NiMg$_2$O$_4$ (space group Cmmm), lattice parameters set to Mg$_2$PdO$_4$ values by GGA-PBEsol (remark: doubtful) -> electron effective mass 1.23 m_e
PdNi$_5$Si$_3$ (space group Amm2) by BLYP (remark: doubtful: it includes the strain energy of another functional's geometry) -> E$_{form}$ -0.29 eV/atom
NbMo$_2$VO$_8$ (space group P2/m) by r2SCAN meta-GGA -> a-axis lattice constant 4.826 angstrom, length of lattice vector b 2.798 angstrom, c lattice constant 9.647 angstrom, calculated density 5.913 g/cm^3, mean nearest-neighbour distance 1.959 angstrom, angle between the a and c axes of the conventional cell 90.63 degrees
C$_{50}$H$_{48}$N$_6$S$_2$ (space group P$\bar{1}$) by r2SCAN+D3(BJ) (remark: doubtful: the cell isn't fully relaxed) -> lowest optical phonon frequency at Γ (imaginary shown as negative) 33.95 cm^-1
AlNi$_2$Sr$_2$ (space group Immm) by GGA-PBEsol -> E$_{form}$ -0.17 eV/atom
Al$_4$PtCoRh$_2$ (space group R$\bar{3}$m) by HISS -> total magnetic moment per atom 0.23 Bohr magnetons per atom
Li$_4$H$_{16}$As$_3$PC$_4$O$_{12}$ (space group P1) by optPBE-vdW -> theoretical direct band gap 4.864 eV
NiRh$_4$Si$_2$ (space group R$\bar{3}$m) by r2SCAN meta-GGA -> E$_{form}$ -0.62 eV/atom
Mg6Ni8ZnCd (space group Cmmm) by r2SCAN meta-GGA -> atomic volume 13.5 Å³ per atom
Zn$_3$Cd$_2$MgTe$_6$ (space group Pmm2) by r2SCAN meta-GGA -> direction-averaged hole mass m$_h$ (harmonic mean) 0.281 m_e
NiF$_3$ (nickel trifluoride) (space group R$\bar{3}$) by vdW-DF2 -> maximum site-projected spin moment 1.260 μB
TiZrHfSe$_6$ (space group Cm), uniaxially strained by -1% along [100] by HSE06+D3 -> a-axis lattice constant 18.93 angstrom, length of lattice vector b 3.700 angstrom, c lattice constant 6.258 angstrom, calculated density 5.995 g/cm^3, mean nearest-neighbour distance 2.597 angstrom, shortest bond length from Zr to its first coordination sphere 2.646 angstrom
Mo$_2$TaSe$_6$ (space group Cm) by r2SCAN+D3(BJ) -> density of states N(E) averaged over approximately E$_F$ ± 0.2 eV 0.363 states/eV per atom
C$_{13}$H$_{10}$N$_4$S$_5$ (space group C2), P = 0.5 GPa by r2SCAN+D3(BJ) -> atomic volume 11.8 Å³ per atom
Al$_8$C$_2$S$_7$O (space group Cm), -1.5% equibiaxial strain in (010) by MS-PBEl -> electron effective mass 0.35 m_e
LaFBr$_2$ (space group R3m) by HSE06+D3 -> calculated density 4.813 g/cm^3, mean nearest-neighbour distance 2.773 angstrom, a-axis lattice constant 4.206 angstrom, c lattice constant 21.46 angstrom, mean distance d$_{avg}$ of the 6 nearest atoms from the Br site 3.118 angstrom
GaMgBSe$_2$STe (space group P1) by PET-MAD-S 1.6 (machine-learned potential) (remark: without LO-TO splitting) -> highest optical phonon frequency at Γ 613 cm^-1
Al$_3$GaBAs$_5$ (space group R3m), ordered, space group R3m, 21% unlike pairs by HSE06 hybrid DFT -> ΔE relative to the R3m ordered structure (14% unlike pairs) 4.764 meV atom⁻¹
ordered PbTe$_{0.5}$Se$_{0.5}$ (space group P4mm) by r2SCAN meta-GGA -> density of states N(E) averaged over approximately E$_F$ ± 0.4 eV 0.250 states/eV per atom
MnHgMg$_2$Te$_4$ (space group P3m1) by GGA-PBEsol (remark: not the ground state) -> direction-averaged hole mass m$_h$ (harmonic mean) 0.235 m_e, maximum site-projected spin moment 4.273 μB, median energy of optical transitions 3.928 eV
Sn$_2$Rb$_2$O$_3$ (space group R$\bar{3}$m), +2.4% shear deformation between [1$\bar{1}$00] and [0001] by SevenNet-l3i5+D3(BJ) (machine-learned potential) -> strain energy 0.528 meV atom⁻¹, σ$_{shear}$ 0.305 GPa
GaAlCu$_2$Y (space group I4mm), P = 5 GPa by r2SCAN meta-GGA -> a-axis lattice constant 4.098 angstrom, c lattice constant 9.723 angstrom, calculated density 6.359 g/cm^3, mean nearest-neighbour distance 2.527 angstrom
TeAsBr (space group P2$_1$/m) by r2SCAN+D3(BJ) -> electron effective mass 0.40 m_e
Ga$_5$In$_2$P$_6$Sb (space group R3m) by r2SCAN-L (remark: doubtful: it includes the strain energy of another functional's geometry) -> E$_{form}$ -0.37 eV/atom